Computed values

crystal; space group; case; method; remark; result
F-decorated O vacancy near the interface of Al2O3 with 4H-SiC(0001); -; d = 0.8 Å into a-Al2O3 from interface 1, 4H-SiC(0001) Si face / a-Al2O3; TASK; "one site in one model; one charge is only metastable; includes a wider rearrangement of the stack; the same calculation in HSE06 missed its lab check"; Fermi level above the 4H-SiC VBM at which charge states +1 and -1 have equal formation energy 3.07 eV
Si-N cleavage by aqueous HO2⁻ (O-O bond preserved) in a Si(CH3)(NH2)2-NHSiH3 cluster representing SiCN; -; 3 extra explicit H2O, [etchant] = 1 M, associative pathway; r²SCAN-D4/SMD//B3LYP-D4; this method missed its lab check; "complexation free energy at 25 °C (reactant complex minus separated reactants) 6.1 kJ mol⁻¹; Gibbs energy of activation Δ‡G for TS1 measured from the isolated reactants (formation of the Si-O bond, 25 °C) 38.3 kJ mol⁻¹; Gibbs free energy of the first intermediate (adduct) relative to the separated reactants at 25 °C 35.0 kJ mol⁻¹; ΔG‡(TS2, H transfer) measured from the separated reactants at 25 °C 53.7 kJ mol⁻¹; G(INT2, adduct) − G(separated reactants) at 25 °C 56.3 kJ mol⁻¹; product-complex free energy at 25 °C, referenced to the free reactants -24.4 kJ mol⁻¹"
rock salt MgO; -; N–B complex (N_O–B_Mg), charge +1, spin 1/2, about Cs symmetry, nucleus: N with 1 B at 1.44 Å and 5 Mg at 2.23 to 2.50 Å, part of the defect and with the most spin; DD-PBE0 on HSE06 geometries; this charge is never the stable one; "isotropic part of the nitrogen-14 hyperfine tensor 20.7 MHz; axial part b of the ¹⁴N hyperfine interaction (A∥ = a_iso + 2b) 37.5 MHz; quadrupolar coupling constant CQ for nitrogen-14 5.59 MHz; atomic spin population (Voronoi partitioning) 0.784 electrons"
transition state for diffusion of C into the Si-terminated MnP-type RhSi(011) surface; -; axes b < a < c, 1.3 C atoms/nm², between its most stable site on the surface and that up to 2.15 Å deep; rev-vdW-DF2; -; "vertical position of C above the clean surface's outermost atoms -0.74 Å; closest carbon–silicon contact distance 1.88 Å; closest carbon–rhodium contact distance 1.99 Å; C Bader charge -1.80 e"
3C-SiC; F-43m; Mn on Si's site, 3C polytype, charge 0, spin 3/2, about Cs symmetry, nucleus: Si with 4 C at 1.88 to 1.89 Å, 3.08 Å from the atom with the most spin, mean of 2 alike; DD-PBE0 on HSE06 geometries; -; atomic spin population (Voronoi partitioning) 0.008 electrons
the reaction Al(acac)(CH3)* → Al(CH3)* + acac* on Ru(10-11); -; acac: acetylacetonate; rev-vdW-DF2; this method puts whole depositions too far uphill; ΔE of reaction with adsorbates at infinite separation 0.26 eV
decomposition of adsorbed Ir(CH2CHCH2)(CO)3 to adsorbed Ir(CH2CHCH2)(CO)2 and CO over the iridium (111) surface with 5.6 preadsorbed CO per square nanometer; -; simulation cell of 1.61 nm² in the surface plane; harmonic transition-state theory on rev-vdW-DF2; "this method missed its lab check on clean surfaces' barriers; the barrier may be far too high, as the path may not begin at the reactant's lowest pose; may be too fast, as any rise to the separated fragments isn't counted"; log10 of the probability of reaction per impinging gas molecule at 300 °C, provided the layer does not block it 0.0
amorphous oxide of In and Zn in the atomic ratio 1:5; -; "O atom (bonded to 4 Zn; 3.22 Å from the defect) at an O vacancy (charge +2; the missing O was bonded to 4 Zn; nearest metals Zn at 2.0 Å, Zn at 2.1 Å, Zn at 2.3 Å, Zn at 2.5 Å and Zn at 3.3 Å)"; LAK on r²SCAN geometries; "such values missed their lab check; a learned potential made the glass; includes a lasting rearrangement of the glass"; C_Q(¹⁷O) -2.08 MHz
amorphous 3:1:1 indium-gallium-zinc oxide; -; "In atom (with a share of the trapped electrons; neighbours O at 2.15, 2.17, 2.23, 2.32 and 2.33 Å; nearest metal Ga at 3.03 Å; 1.99 Å from the defect) at an O vacancy with one H 2.2 Å away (charge -1; as H on metal; the missing O was bonded to 4 In; the metals nearest to the vacant site are In at 1.8 Å, In at 2.0 Å, In at 2.4 Å, In at 2.6 Å and In at 3.7 Å)"; DFT (r2SCAN); "not checked against measurements; a learned potential made the glass; it may ionize in a larger cell; metals trap two of the electrons, and in HSE06 such forms are almost never as stable as charge +1; without the cell's charged background, about 0.2 eV higher per unit of positive charge; with the core hole its sign may differ"; "initial-state ΔBE(In 1s) vs. the In mean in the defect-free film 0.35 eV; change in the atom's initial-state In 1s binding energy on introducing the defect 0.31 eV"
amorphous Si3N4 with surface densities of 4.3 F per nm² and 4.3 NH per nm²; -; F atom (bonded to Si of the surface) of reacted WF6 (split into F5W (on N) and F (on Si)), coverage = 0.86/nm2; r²SCAN ΔSCF on r²SCAN+rVV10 geometries; "not checked against measurements; one small patch, and a learned potential made the glass; the surface is metastable, as it has a lower form; other products may be lower"; "F 1s core-electron binding energy shift (ΔCEBE) relative to F bound to W in an isolated WF6 molecule -2.20 eV; initial-state term of ΔEB(F 1s) relative to F attached to W in WF6 gas -1.61 eV; screening contribution to the F 1s binding energy shift with respect to F bound to W in gaseous WF6 -0.59 eV"
amorphous oxide of In and Zn in the atomic ratio 1:2; -; O atom (neighbours Zn at 1.98 Å (which has 4 O), Zn at 2.10 Å (4 O), In at 2.11 Å (5 O), In at 2.15 Å (5 O)), defect-free, melt-quenched sample 6, broadened by 1 eV, energy scale aligned to the experimental peak of ZnO; r²SCAN with a full core hole; "not checked against measurements; a learned potential made the glass"; "O K-edge absorption cross section at the 1st of 2 peaks 1.04 Mb; absolute height of the 2nd of 2 peaks in the oxygen K-edge absorption spectrum 0.73 Mb"
amorphous In-Ga-Zn oxide (In:Ga:Zn = 3:2:1); -; "O atom (bonded to 1 In and 2 Ga; to 2 In and 2 Ga without the defect; 3.88 Å from the defect) at an O vacancy (charge 0; the missing O was bonded to 1 In and 2 Ga; nearest metals In at 1.7 Å, Ga at 1.8 Å, Ga at 2.6 Å, Ga at 3.1 Å and In at 3.8 Å)"; HSE06 on r²SCAN geometries; "such values missed their lab check; a learned potential made the glass"; C_Q(¹⁷O) 4.14 MHz
the gas-phase protolysis MoO(OH)3Cl + H2O → MoO(OH)4 + HCl; -; -; ωB97X-D3(BJ); -; "ΔSr(T = 298 K, P = 1 bar) -5.1 J/(mol K); change in zero-point energy on reaction -3.6 kJ mol⁻¹"
pristine GaAs(110); -; "etch step *AsH2 + *AsH → *As + AsH3(g) (AsH3 forming from AsH2 and a neighbouring AsH; once the site has reacted with 3 HCl), periodic slab with a lateral area of 1.35 nm²"; r²SCAN+rVV10; the initial surface may have a lower form; ZPE correction to the activation barrier -0.12 eV
α-AlF3(01-12) with one added AlF3 unit; -; ligand transfer F* + Hhfac → hfac* + HF, which hands hfac to the added Al atom (originally bonded to 5 F), 1.92 nm² cell; rev-vdW-DF2//r²SCAN+rVV10; "r2SCAN+rVV10 missed its lab check on barriers; a higher saddle may lie on the way; a lower path may exist; the barrier may be largely the molecule's release from another site; the product has a lower form"; overall barrier including desorption (largest rise from any state to a later one) 2.27 eV
amorphous MgSiO3; -; one Ne atom, at one cell's lowest site, centred 2.51 Å from the nearest atom of the undisturbed glass, closest contact Ne to Mg 2.49 Å, at rest; r²SCAN+rVV10; "a learned potential made the glass; bonds of the glass change"; "Ne Bader charge -0.03 e; maximum atomic displacement of the glass 0.66 Å; glass-network distortion energy ΔE_dist -0.02 eV"